- rhombohedral PdNi2Si4 [#166], (10-11) surface plane, 12.6 Å thin film: N12 work function Φ 4.56 eV
- Sr2NiCuP2 [P-6m2], (11-20) surface, 5.9 Å film: PBEsol γ_surf 1.16 J/m2
- tetragonal MgGa2Al2 [#139], (1 0 0) surface plane, 8.2 Å thin film: r2SCAN (remark: doubtful) density of electronic states g(E) within roughly 0.2 eV on either side of the Fermi level 0.328 states/eV per atom
- Hf6In2S [Fm-3m], (111) surface, 10.5 Å film: r2SCAN work function Φ 4.12 eV
- In3Ga2P5 [I-4m2], (100) surface, 6.0 Å film: r2SCAN electron affinity χ 4.69 eV
- SrNiGa3 [I4mm], (100) surface, 6.4 Å film: HSE06 density of electronic states g(E) within roughly 0.2 eV on either side of the Fermi level 0.461 states/eV per atom
- orthorhombic Fe4RhNi3 [#51], neutral Rh-on-Ni antisite (Rh_Ni) (site 3 of 3), 32-atom cell, chemical potentials of the pure elements: r2SCAN (remark: doubtful: the cells may differ in a second way, such as a distortion that only some of them made, so their differences needn't come from the stated change) formation enthalpy -0.52 eV
- monoclinic HfZrH4S4 [#12]: r2SCAN+D3(BJ) (remark: doubtful) cell volume per atom 19.2 Å³ per atom
- tetragonal Y2PtAg [#123], (1 1 0) surface plane, 9.9 Å thin film: HSEsol (remark: doubtful) density of electronic states g(E) within roughly 0.2 eV on either side of the Fermi level 0.601 states/eV per atom
- monoclinic CrMnSe4 [#10], ultrathin sheet, 2-layer: optPBE-vdW density of electronic states g(E) within roughly 0.2 eV on either side of the Fermi level 0.392 states/eV per atom, spin polarization near E_F 71.17 %, largest single-site spin moment (m_max) 3.011 μ_B
- Sc4InC2S [P-6m2], Zn substituting for In, 1 in 4: r2SCAN+SOC density of electronic states g(E) within roughly 0.4 eV on either side of the Fermi level 0.312 states/eV per atom
- zinc-blende SiGe, Se replacing Ge (Se_Ge), substituted fraction x = 1/27: GFN1-xTB (tight binding) calculated largest eigenvalue gap in the neighborhood of the Fermi level 0.269 eV, calculated electronic gap between occupied and empty levels 0.024 eV [experiment: Si0.5Ge0.5 (alloy, amorphous): optical gap 1.45 eV (film, hydrogenated a-Si,Ge:H, about 50 at.% Ge, glow discharge, Tauc plot)]
- AlB2-type magnesium diboride [#191], Nb replacing Mg (Nb_Mg), substituted fraction x = 1/8: r2SCAN substitution energy E_sub -1.57 eV
- monoclinic MnIr5 [#10]: TASK magnetic moment per atom 0.56 μB per atom
- monoclinic SnGeTa2O6 [#5]: r2SCAN average distance from Sn to its 2 nearest neighbors 2.274 Å, average distance from Ge to its 2 nearest neighbors 2.162 Å
- cubic MgRhSb [#216], Ca replacing Mg (Ca_Mg), substituted fraction x = 1/8: r2SCAN lattice parameter a 6.243 Å, ⟨d⟩ from the doped site to its 4 NNs 2.784 Å, lattice volume change on a per-atom basis 2.028 %
- tetragonal Sc4Ru3Pd [#123], Pt replacing Pd (Pt_Pd), substituted fraction x = 1/4: HISS density of electronic states g(E) within roughly 0.4 eV on either side of the Fermi level 0.383 states/eV per atom
- tetragonal ZrBi [#129]: rMS-RPBEl (remark: doubtful: it includes the strain energy of another functional's geometry) formation energy per atom -0.42 eV per atom
- ZnTe [R-3m]: HSE06+D3 (remark: doubtful) electron effective mass m* 0.18 m_0 [experiment: ZnTe (cubic, F-43m): electron mass 0.122 m_e]
- orthorhombic LaY2IrO7 [#63]: PBEsol magnetic moment per atom 0.18 μB per atom
- orthorhombic PNF2 [#36]: HSE06+D3 G_H 7.82 GPa, E_Hill 19.94 GPa, ν (Hill average) 0.275
- hexagonal CmCl3 [#176]: HSE06 calculated bandgap energy 5.45 eV
- cubic PdIn2 [#225], (1 1 1) surface plane, 11.0 Å thin film: HISS (remark: doubtful: it includes the strain energy of another functional's geometry) γ_surf 0.89 J/m2
- cubic thallium manganese chloride: r2SCAN+rVV10 largest single-site spin moment (m_max) 4.485 μ_B [experiment: TlMnCl3 (phase not stated): ordered moment 4.7 μB (for Mn, 4.2 K, neutron diffraction)]